First-principles data

Compound; System; Functional; Remark; Result
bare TiN(100); "reaction Ru(tmm)(CO)3 → Ru(tmm)(CO)2* + CO* (Ru(tmm)(CO)3 = tricarbonyl(trimethylenemethane)ruthenium) at a full inhibitor layer of diethyl disulfide (bound by Et2S2 → 2 C2H5S*; 2.8 per nm²), 1.78 nm² cell, gas at 10 Pa"; transition-state theory on r2SCAN+rVV10; "not checked against measurements; its electronic state is in doubt; with estimated vibrations"; "Arrhenius activation energy of the reaction from the adsorbed state (250 °C) 2.38 eV; log10 of the prefactor of the reaction from the adsorbed state in s⁻¹ (250 °C) 11.3; log10 of the rate constant of the reaction from the adsorbed state in s⁻¹ (250 °C) -11.6; log10 of the forward rate per site in s⁻¹, ignoring the reverse reaction (250 °C) -21.4"
a-Al2O3 with an OH site density of 7.2 sites/nm²; "reaction O-H* + MoO2(acac)2 → O-MoO2(acac)* + Hacac (MoO2(acac)2 = bis(acetylacetonato)dioxomolybdenum) at a full inhibitor layer of (dimethylamino)trimethylsilane (bound by SiMe3(NMe2) + H* → SiC3H9* + C2H7N; 2.7 per nm²), 1.11 nm² cell, gas at 10 Pa"; transition-state theory on rev-vdW-DF2//r2SCAN+rVV10; "not checked against measurements; from a constrained structure, not a true saddle; one patch of a glass that a learned potential made; the slab has a lower form; the true top may be higher; with estimated vibrations"; "Arrhenius activation energy of the reaction from the adsorbed state (250 °C) 1.35 eV; log10 of the rate constant of the reaction from the adsorbed state in s⁻¹ (250 °C) -2.9; log10 of the reverse rate constant in s⁻¹ (250 °C) 1.2; log10 of the reaction probability per collision (250 °C) -15.2"
model native oxide of Mo: a-MoO3, 4.1 OH nm⁻²; reaction O-H* + RuCp2 → O-Ru(C5H5)* + CpH (RuCp2 = bis(cyclopentadienyl)ruthenium), 1.46 nm² cell, gas at 10 Pa; transition-state theory on r2SCAN+rVV10; "this method missed its lab check on sticking probabilities; a structure isn't fully relaxed; an electron probably moves on adsorption; an upper limit; from a constrained structure, not a true saddle; its electronic state is in doubt; one patch of a glass that a learned potential made; the adsorbed molecule is an ion; with estimated vibrations"; "log10 of the net rate per site in s⁻¹, ignoring competing reactions (150 °C) -14.5; log10 of the net rate per site in s⁻¹, ignoring competing reactions (250 °C) -11.5; log10 of the net rate per site in s⁻¹, ignoring competing reactions (350 °C) -9.7; log10 of the net rate per site in s⁻¹, ignoring competing reactions (450 °C) -8.3"
bare Ru(0001); "tricarbonyl(trimethylenemethane)ruthenium adsorbed on a full inhibitor layer of (3-aminopropyl)triethoxysilane (bound by APTES → SiC9H22NO3* + ½ H2; 1.3 per nm²), less one molecule per cell,, 1.57 nm² cell, gas at 10 Pa"; transition-state theory on rev-vdW-DF2//r2SCAN+rVV10; "not checked against measurements; with estimated vibrations"; log10 of the equilibrium fractional coverage by the intact molecule, ignoring reactions (250 °C) -5.7
hydroxylated monoclinic ZrO2(-111), with 4.5 bridging OH per nm²; reaction Ru(acac)2(CO)2 → Ru(acac)(CO)2* + acac* (Ru(acac)2(CO)2 = bis(acetylacetonato)dicarbonylruthenium), 1.33 nm² cell, gas at 10 Pa; transition-state theory on HSE06-D3(BJ)//r2SCAN+rVV10; "r2SCAN+rVV10 missed its lab check on sticking probabilities; a higher saddle may lie on the way; crowded by its periodic images; includes a rearrangement of the surface; the adsorbed molecule has a nearly broken bond"; "Arrhenius activation energy of the reaction from the adsorbed state (250 °C) 1.26 eV; log10 of the rate constant of the reaction from the adsorbed state in s⁻¹ (250 °C) 1.9; log10 of the forward rate per site in s⁻¹, ignoring the reverse reaction (250 °C) 1.9"
bare W(110); "reaction Hf(NMe2)4 → C8H23HfN4* + H* (by C-H scission; Hf(NMe2)4 = tetrakis(dimethylamido)hafnium) at a full inhibitor layer of pentanenitrile (bound by BuCN → C5H8N* + ½ H2; 2.7 per nm²), less one molecule per cell,, 1.48 nm² cell, gas at 10 Pa"; transition-state theory on r2SCAN+rVV10; "not checked against measurements; an unconfirmed saddle; other bonds change too; with estimated vibrations"; log10 of the reverse rate constant in s⁻¹ (250 °C) -1.4
silicon (100) surface, 2×1 dimer reconstruction, with one hydrogen atom on each dimer atom; reaction Si-H* + Hf(MeCp)2Me(OMe) → Si-OMe* + HfH(MeCp)2Me (Hf(MeCp)2Me(OMe) = methoxo(methyl)bis(methylcyclopentadienyl)hafnium), 1.18 nm² cell, gas at 10 Pa; transition-state theory on rev-vdW-DF2//r2SCAN+rVV10; "this method missed its lab check on sticking probabilities; a higher saddle may lie on the way; an unconfirmed saddle; from a constrained structure, not a true saddle"; "log10 of the net rate per site in s⁻¹, ignoring competing reactions (150 °C) -14.5; log10 of the net rate per site in s⁻¹, ignoring competing reactions (250 °C) -12.4; log10 of the net rate per site in s⁻¹, ignoring competing reactions (350 °C) -11.0; log10 of the net rate per site in s⁻¹, ignoring competing reactions (450 °C) -9.9"
bare amorphous HfO2 surface; reaction Hf(OtBu)4 → Hf(OtBu)3* + OtBu* (Hf(OtBu)4 = tetrakis(tert-butoxo)hafnium), 1.19 nm² cell, gas at 10 Pa; transition-state theory on r2SCAN+rVV10; "this method missed its lab check on sticking probabilities; crowded by its periodic images; one patch of a glass that a learned potential made"; "Arrhenius activation energy of the reaction from the adsorbed state (250 °C) 0.47 eV; log10 of the prefactor of the reaction from the adsorbed state in s⁻¹ (250 °C) 12.5; log10 of the rate constant of the reaction from the adsorbed state in s⁻¹ (250 °C) 7.9; log10 of the reverse rate constant in s⁻¹ (250 °C) 7.1; log10 of the forward rate per site in s⁻¹, ignoring the reverse reaction (250 °C) 4.0"
clean Mo(110); "reaction ZnEt2 → C4H9Zn* + H* (by C-H scission; ZnEt2 = diethylzinc) at a full inhibitor layer of butanethiol (bound by BuSH → C4H9S* + ½ H2; 5.9 per nm²), 1.54 nm² cell, gas at 10 Pa"; transition-state theory on r2SCAN+rVV10; "not checked against measurements; from a constrained structure, not a true saddle; other bonds change too; the inhibitors move aside, over an unknown barrier; the top may be a constrained point on the way into the layer; with estimated vibrations"; log10 of the reverse rate constant in s⁻¹ (250 °C) -1.9
unpassivated (010)-oriented NiSi (Pnma axes, with b the smallest lattice constant); "reaction Hf(NEtMe)4 → C12H31HfN4* + H* (by C-H scission; Hf(NEtMe)4 = tetrakis(ethylmethylamido)hafnium), 2.26 nm² cell, gas at 10 Pa"; transition-state theory on r2SCAN+rVV10; "this method missed its lab check on sticking probabilities; the slab has a lower form; with estimated vibrations"; "Arrhenius activation energy of the reaction from the adsorbed state (250 °C) 1.04 eV; log10 of the prefactor of the reaction from the adsorbed state in s⁻¹ (250 °C) 13.2; log10 of the rate constant of the reaction from the adsorbed state in s⁻¹ (250 °C) 3.2; log10 of the reverse rate constant in s⁻¹ (250 °C) 8.7; log10 of the reaction probability per collision (250 °C) 0.0"
clean Cu(111); "reaction SiC4H11* → C4H9* + SiH* + H* at a full inhibitor layer of butylsilane (bound by SiH3(nBu) → SiC4H11* + ½ H2; 6.1 per nm²), 1.48 nm² cell"; transition-state theory on optB88-vdW//r2SCAN+rVV10; "r2SCAN+rVV10 missed its lab check on layers' densities and losses; a higher saddle may lie on the way; a surface atom is also pulled from its site; other bonds change too; the product can fall back, so it assumes a further step that takes 1 s; the products may lie far above their lowest places; with estimated vibrations"; "log10 of the net rate per site in s⁻¹, ignoring competing reactions (150 °C) -19.3; log10 of the net rate per site in s⁻¹, ignoring competing reactions (250 °C) -15.7; log10 of the net rate per site in s⁻¹, ignoring competing reactions (350 °C) -13.3; log10 of the net rate per site in s⁻¹, ignoring competing reactions (450 °C) -11.6"
AlN(0001), with NH2 on three in four of the top Al atoms and NH3 on the rest, carrying the product of N-H* + MoO2(acac)2 → N-MoO(OH)(acac)2*; reaction MoO(OH)(acac)2* + H2 → (MoO(OH)(acac)2·H2)* (with its H-H bond parted), 1.00 nm² cell, gas at 10 Pa; transition-state theory on rev-vdW-DF2//r2SCAN+rVV10; "not checked against measurements; its electronic state is in doubt; the path was followed in a higher electronic state; the polar slab has an unscreened field; the precursor's own reaction is doubtful; the product can fall back, so it assumes a further step that takes 1 s; the reference surface relaxed to a lower form; with estimated vibrations"; "log10 of the net rate per site in s⁻¹, ignoring competing reactions (150 °C) -14.3; log10 of the net rate per site in s⁻¹, ignoring competing reactions (250 °C) -12.8; log10 of the net rate per site in s⁻¹, ignoring competing reactions (350 °C) -12.4; log10 of the net rate per site in s⁻¹, ignoring competing reactions (450 °C) -12.1"
native-oxide model for ruthenium consisting of a disordered RuO2 layer on Ru(0001) with 3.8 OH per square nanometre; pentakis(dimethylamido)tantalum adsorbed, 1.57 nm² cell; optB88-vdW//r2SCAN+rVV10; "not checked against measurements; its electronic state is in doubt; one patch of a glass that a learned potential made"; molecular adsorption energy (negative if bound) -2.47 eV
a-MoO3 vs. a-SiO2 substrate pair (the former modeling Mo native oxide with 4.1 OH/nm², the latter with 4.1 OH/nm²); initial uptake of bis(cyclopentadienyl)ruthenium with no inhibitor, precursor at 10 Pa; transition-state theory on HSE06-D3(BJ)//r2SCAN+rVV10 (no better than guessing on published processes); "r2SCAN+rVV10 missed its lab check on sticking probabilities; first steps on ideal surfaces, not a film's selectivity; one patch of a glass that a learned potential made; the slab has a lower form; this approach missed its lab check on selectivity; uptake on oxidised Mo is rough"; log10 of the uptake rate on oxidised Mo over that on SiO2 (350 °C) 3.2
native oxide of Co metal (wurtzite CoO(0001) model, 5.7 bridging OH groups per nm²); "reaction O-[C6H11]* + Hf(NMe2)4 → O-Hf(NMe2)3* + [C6H11]NMe2* (Hf(NMe2)4 = tetrakis(dimethylamido)hafnium) at a full inhibitor layer of 3-hexyne (bound by hexyne + H* → C6H11*; 2.8 per nm²), less one molecule per cell,, 1.40 nm² cell, gas at 10 Pa"; transition-state theory on optB88-vdW//r2SCAN+rVV10; "not checked against measurements; an unconfirmed saddle; this method nearly closes the oxide's gap; with estimated vibrations"; log10 of the rate constant of the reaction from the adsorbed state in s⁻¹ (250 °C) -7.1
a-SiO2 with an OH site density of 4.1 sites/nm²; "reaction [C4H9O3P]H* + Hf(MeCp)2Me(OMe) → [C4H9O3P]Hf(MeCp)2(OMe)* + CH4 (Hf(MeCp)2Me(OMe) = methoxo(methyl)bis(methylcyclopentadienyl)hafnium) at a full inhibitor layer of butylphosphonic acid (bound by BuPO3H2 + OH* → PC4H10O3* + H2O; 3.4 per nm²), 1.45 nm² cell, gas at 10 Pa"; transition-state theory on r2SCAN+rVV10; "not checked against measurements; from a constrained structure, not a true saddle; one patch of a glass that a learned potential made; the slab has a lower form; the top may be a constrained point on the way into the layer; with estimated vibrations"; "log10 of the prefactor of the reaction from the adsorbed state in s⁻¹ (250 °C) 12.0; log10 of the rate constant of the reaction from the adsorbed state in s⁻¹ (250 °C) -1.8; log10 of the reaction probability per collision (250 °C) -13.0"